{"formula": "gas-phase reaction Pd(CO)2 → Pd(CO) + CO", "xc": "a collision-limit estimate on ωB97M-V//PBE0-D3(BJ)", "remark": "not checked against measurements", "upper limit of log10 k∞ (k∞ in s⁻¹) at 200 °C": 3.4, "upper limit of log10 k∞ (k∞ in s⁻¹) at 300 °C": 5.7, "upper limit of log10 k∞ (k∞ in s⁻¹) at 400 °C": 7.3}
{"formula": "the gas-phase reaction Ge(NMe2)4 → Ge(NMe2)3 + NMe2", "xc": "a collision-limit estimate on ωB97M-V//PBE0-D3(BJ)", "remark": "not checked against measurements", "upper limit of log10 k∞ (k∞ in s⁻¹) at 200 °C": -12.7, "upper limit of log10 k∞ (k∞ in s⁻¹) at 300 °C": -6.8, "upper limit of log10 k∞ (k∞ in s⁻¹) at 400 °C": -2.7}
{"formula": "gas-phase reaction [Ga(vinyl)Cl2]2 → 2 Ga(vinyl)Cl2", "xc": "a collision-limit estimate on ωB97M(2)//PBE0-D3(BJ)", "remark": "not checked against measurements", "upper limit of log10 k∞ (k∞ in s⁻¹) at 200 °C": 9.1, "upper limit of log10 k∞ (k∞ in s⁻¹) at 300 °C": 10.9, "upper limit of log10 k∞ (k∞ in s⁻¹) at 400 °C": 12.2}
{"formula": "gas-phase reaction [Y(NEtMe)3]2 → 2 Y(NEtMe)3", "xc": "a collision-limit estimate on PBE0-D3(BJ)", "remark": "not checked against measurements", "upper limit of log10 k∞ (k∞ in s⁻¹) at 200 °C": -6.9, "upper limit of log10 k∞ (k∞ in s⁻¹) at 300 °C": -2.3, "upper limit of log10 k∞ (k∞ in s⁻¹) at 400 °C": 1.0}
{"formula": "gas-phase reaction WF4(OH)2 → WF3(OH)2 + F", "xc": "a collision-limit estimate on r²SCAN-D4//PBE0-D3(BJ)", "remark": "not checked against measurements", "upper limit of log10 k∞ (k∞ in s⁻¹) at 200 °C": -36.6, "upper limit of log10 k∞ (k∞ in s⁻¹) at 300 °C": -27.3, "upper limit of log10 k∞ (k∞ in s⁻¹) at 400 °C": -20.7}
{"formula": "the gas-phase reaction CI → C + I", "xc": "a collision-limit estimate on r²SCAN-D4//PBE0-D3(BJ)", "remark": "not checked against measurements", "upper limit of log10 k∞ (k∞ in s⁻¹) at 200 °C": -16.0, "upper limit of log10 k∞ (k∞ in s⁻¹) at 300 °C": -10.5, "upper limit of log10 k∞ (k∞ in s⁻¹) at 400 °C": -6.7}
{"formula": "gas-phase reaction Ca(mmp)2 → Ca(mmp) + mmp", "case": "mmp: 1-methoxy-2-methyl-2-propoxo", "xc": "a collision-limit estimate on ωB97M-V//PBE0-D3(BJ)", "remark": "not checked against measurements", "upper limit of log10 k∞ (k∞ in s⁻¹) at 200 °C": -31.2, "upper limit of log10 k∞ (k∞ in s⁻¹) at 300 °C": -22.2, "upper limit of log10 k∞ (k∞ in s⁻¹) at 400 °C": -15.8}
{"formula": "the gas-phase reaction LaF2 → LaF + F", "xc": "a collision-limit estimate on CCSD(T)//PBE0-D3(BJ)", "remark": "not checked against measurements", "upper limit of log10 k∞ (k∞ in s⁻¹) at 200 °C": -53.3, "upper limit of log10 k∞ (k∞ in s⁻¹) at 300 °C": -41.4, "upper limit of log10 k∞ (k∞ in s⁻¹) at 400 °C": -32.9}
{"formula": "gas-phase reaction HfF3(OH) → HfF2(OH) + F", "xc": "a collision-limit estimate on ωB97M-V//PBE0-D3(BJ)", "remark": "not checked against measurements", "upper limit of log10 k∞ (k∞ in s⁻¹) at 200 °C": -56.1, "upper limit of log10 k∞ (k∞ in s⁻¹) at 300 °C": -43.4, "upper limit of log10 k∞ (k∞ in s⁻¹) at 400 °C": -34.4}
{"formula": "gas-phase reaction Zn(NH2)(NMe2) → Zn(NMe2) + NH2", "xc": "a collision-limit estimate on PBE0-D3(BJ)", "remark": "not checked against measurements", "upper limit of log10 k∞ (k∞ in s⁻¹) at 200 °C": -19.5, "upper limit of log10 k∞ (k∞ in s⁻¹) at 300 °C": -12.9, "upper limit of log10 k∞ (k∞ in s⁻¹) at 400 °C": -8.3}
{"formula": "gas-phase reaction NiCl2(NMe3) → NiCl2 + NMe3", "xc": "a collision-limit estimate on r²SCAN-D4//PBE0-D3(BJ)", "remark": "not checked against measurements", "upper limit of log10 k∞ (k∞ in s⁻¹) at 200 °C": 2.5, "upper limit of log10 k∞ (k∞ in s⁻¹) at 300 °C": 5.0, "upper limit of log10 k∞ (k∞ in s⁻¹) at 400 °C": 6.8}
{"formula": "gas-phase reaction NbMeF4 → NbF4 + Me", "xc": "a collision-limit estimate on r²SCAN-D4//PBE0-D3(BJ)", "remark": "not checked against measurements", "upper limit of log10 k∞ (k∞ in s⁻¹) at 200 °C": -7.3, "upper limit of log10 k∞ (k∞ in s⁻¹) at 300 °C": -2.9, "upper limit of log10 k∞ (k∞ in s⁻¹) at 400 °C": 0.3}
{"formula": "the gas-phase reaction TiCl4(NMe3) → TiCl4 + NMe3", "xc": "a collision-limit estimate on ωB97M-V//PBE0-D3(BJ)", "remark": "not checked against measurements; at the collision or kT/h limit", "upper limit of log10 k∞ (k∞ in s⁻¹) at 400 °C": 13.1}
{"formula": "gas-phase reaction WBr2 → WBr + Br", "xc": "a collision-limit estimate on ωB97M(2)//PBE0-D3(BJ)", "remark": "not checked against measurements; a ground state's spin is unsure", "upper limit of log10 k∞ (k∞ in s⁻¹) at 200 °C": -26.7, "upper limit of log10 k∞ (k∞ in s⁻¹) at 300 °C": -19.3, "upper limit of log10 k∞ (k∞ in s⁻¹) at 400 °C": -14.1}
{"formula": "gas-phase reaction InCl2(NH2) → InCl(NH2) + Cl", "xc": "a collision-limit estimate on PBE0-D3(BJ)", "remark": "not checked against measurements", "upper limit of log10 k∞ (k∞ in s⁻¹) at 200 °C": -23.7, "upper limit of log10 k∞ (k∞ in s⁻¹) at 300 °C": -16.6, "upper limit of log10 k∞ (k∞ in s⁻¹) at 400 °C": -11.6}
{"formula": "the gas-phase reaction InF3 → InF2 + F", "xc": "a collision-limit estimate on r²SCAN-D4//PBE0-D3(BJ)", "remark": "not checked against measurements", "upper limit of log10 k∞ (k∞ in s⁻¹) at 200 °C": -28.8, "upper limit of log10 k∞ (k∞ in s⁻¹) at 300 °C": -20.7, "upper limit of log10 k∞ (k∞ in s⁻¹) at 400 °C": -15.1}
{"formula": "gas-phase reaction Ti(NEtMe)(OMe)3 → Ti(NEtMe)(OMe)2 + OMe", "xc": "a collision-limit estimate on ωB97M-V//PBE0-D3(BJ)", "remark": "not checked against measurements; unsure, as CCSD(T) disagrees", "upper limit of log10 k∞ (k∞ in s⁻¹) at 200 °C": -23.2, "upper limit of log10 k∞ (k∞ in s⁻¹) at 300 °C": -15.9, "upper limit of log10 k∞ (k∞ in s⁻¹) at 400 °C": -10.7}
{"formula": "gas-phase reaction MoI4 → MoI3 + I", "xc": "a collision-limit estimate on PBE0-D3(BJ)", "remark": "not checked against measurements", "upper limit of log10 k∞ (k∞ in s⁻¹) at 200 °C": -7.1, "upper limit of log10 k∞ (k∞ in s⁻¹) at 300 °C": -2.8, "upper limit of log10 k∞ (k∞ in s⁻¹) at 400 °C": 0.2}
{"formula": "gas-phase reaction InCl3(NHMe2) → InCl3 + HNMe2", "xc": "a collision-limit estimate on PBE0-D3(BJ)", "remark": "not checked against measurements", "upper limit of log10 k∞ (k∞ in s⁻¹) at 200 °C": 2.7, "upper limit of log10 k∞ (k∞ in s⁻¹) at 300 °C": 5.4, "upper limit of log10 k∞ (k∞ in s⁻¹) at 400 °C": 7.3}
{"formula": "gas-phase reaction GeMe3(iPr-amd) → GeMe3 + iPr-amd", "case": "iPr-amd: N,N'-diisopropylacetamidinato", "xc": "a collision-limit estimate on ωB97M(2)//PBE0-D3(BJ)", "remark": "not checked against measurements", "upper limit of log10 k∞ (k∞ in s⁻¹) at 200 °C": -15.3, "upper limit of log10 k∞ (k∞ in s⁻¹) at 300 °C": -9.0, "upper limit of log10 k∞ (k∞ in s⁻¹) at 400 °C": -4.6}
{"formula": "the gas-phase reaction Ir(EtCp)(cod) → Ir(EtCp) + cod", "case": "cod: 1,5-cyclooctadiene", "xc": "a collision-limit estimate on ωB97M(2)//PBE0-D3(BJ)", "remark": "not checked against measurements", "upper limit of log10 k∞ (k∞ in s⁻¹) at 200 °C": -36.6, "upper limit of log10 k∞ (k∞ in s⁻¹) at 300 °C": -26.3, "upper limit of log10 k∞ (k∞ in s⁻¹) at 400 °C": -19.1}
{"formula": "gas-phase reaction GaMeF2 → GaF2 + Me", "xc": "a collision-limit estimate on ωB97M-V//PBE0-D3(BJ)", "remark": "not checked against measurements", "upper limit of log10 k∞ (k∞ in s⁻¹) at 200 °C": -18.2, "upper limit of log10 k∞ (k∞ in s⁻¹) at 300 °C": -11.9, "upper limit of log10 k∞ (k∞ in s⁻¹) at 400 °C": -7.5}
{"formula": "gas-phase reaction GaEt3(thf) → GaEt3 + THF", "case": "thf: tetrahydrofuran", "xc": "a collision-limit estimate on ωB97M(2)//PBE0-D3(BJ)", "remark": "not checked against measurements", "upper limit of log10 k∞ (k∞ in s⁻¹) at 200 °C": 11.7, "upper limit of log10 k∞ (k∞ in s⁻¹) at 300 °C": 12.9}
{"formula": "gas-phase reaction SO2Cl2 → SO2Cl + Cl", "xc": "a collision-limit estimate on r²SCAN-D4//PBE0-D3(BJ)", "remark": "not checked against measurements", "upper limit of log10 k∞ (k∞ in s⁻¹) at 200 °C": -9.4, "upper limit of log10 k∞ (k∞ in s⁻¹) at 300 °C": -4.7, "upper limit of log10 k∞ (k∞ in s⁻¹) at 400 °C": -1.4}
{"formula": "gas-phase reaction Ga(triaz)3 → Ga(triaz)2 + triaz", "case": "triaz: 1,3-diisopropyltriazenido", "xc": "a collision-limit estimate on ωB97M(2)//PBE0-D3(BJ)", "remark": "not checked against measurements", "upper limit of log10 k∞ (k∞ in s⁻¹) at 200 °C": -18.2, "upper limit of log10 k∞ (k∞ in s⁻¹) at 300 °C": -11.1, "upper limit of log10 k∞ (k∞ in s⁻¹) at 400 °C": -6.1}
{"formula": "gas-phase reaction Sb(NEtMe)3 → Sb(NEtMe)2 + NEtMe", "xc": "a collision-limit estimate on ωB97M(2)//PBE0-D3(BJ)", "remark": "not checked against measurements", "upper limit of log10 k∞ (k∞ in s⁻¹) at 200 °C": -5.2, "upper limit of log10 k∞ (k∞ in s⁻¹) at 300 °C": -0.6, "upper limit of log10 k∞ (k∞ in s⁻¹) at 400 °C": 2.6}
{"formula": "gas-phase reaction GaMe2Cl → GaMe2 + Cl", "xc": "a collision-limit estimate on r²SCAN-D4//PBE0-D3(BJ)", "remark": "not checked against measurements", "upper limit of log10 k∞ (k∞ in s⁻¹) at 200 °C": -33.5, "upper limit of log10 k∞ (k∞ in s⁻¹) at 300 °C": -24.7, "upper limit of log10 k∞ (k∞ in s⁻¹) at 400 °C": -18.6}
{"formula": "gas-phase reaction [LaF3]2 → 2 LaF3", "xc": "a collision-limit estimate on ωB97M-V//PBE0-D3(BJ)", "remark": "not checked against measurements", "upper limit of log10 k∞ (k∞ in s⁻¹) at 200 °C": -5.3, "upper limit of log10 k∞ (k∞ in s⁻¹) at 300 °C": -1.1, "upper limit of log10 k∞ (k∞ in s⁻¹) at 400 °C": 1.8}
{"formula": "gas-phase reaction PMe2(SH) → PMe2 + SH", "xc": "a collision-limit estimate on ωB97M(2)//PBE0-D3(BJ)", "remark": "not checked against measurements", "upper limit of log10 k∞ (k∞ in s⁻¹) at 200 °C": -14.8, "upper limit of log10 k∞ (k∞ in s⁻¹) at 300 °C": -9.1, "upper limit of log10 k∞ (k∞ in s⁻¹) at 400 °C": -5.2}
{"formula": "gas-phase reaction Mn(thd)2 → Mn(thd) + thd", "case": "thd: 2,2,6,6-tetramethyl-3,5-heptanedionato", "xc": "a collision-limit estimate on PBE0-D3(BJ)", "remark": "not checked against measurements", "upper limit of log10 k∞ (k∞ in s⁻¹) at 200 °C": -27.1, "upper limit of log10 k∞ (k∞ in s⁻¹) at 300 °C": -18.6, "upper limit of log10 k∞ (k∞ in s⁻¹) at 400 °C": -12.6}
{"formula": "gas-phase reaction Si(NMe2)3(OAc) → Si(NMe2)3 + OAc", "xc": "a collision-limit estimate on ωB97M-V//PBE0-D3(BJ)", "remark": "not checked against measurements", "upper limit of log10 k∞ (k∞ in s⁻¹) at 200 °C": -38.5, "upper limit of log10 k∞ (k∞ in s⁻¹) at 300 °C": -28.2, "upper limit of log10 k∞ (k∞ in s⁻¹) at 400 °C": -20.9}
{"formula": "the gas-phase reaction In(nacnac)3 → In(nacnac)2 + nacnac", "case": "nacnac: N,N'-dimethyl-2,4-pentanediiminato", "xc": "a collision-limit estimate on r²SCAN-D4//PBE0-D3(BJ)", "remark": "not checked against measurements", "upper limit of log10 k∞ (k∞ in s⁻¹) at 200 °C": -12.5, "upper limit of log10 k∞ (k∞ in s⁻¹) at 300 °C": -6.4, "upper limit of log10 k∞ (k∞ in s⁻¹) at 400 °C": -2.0}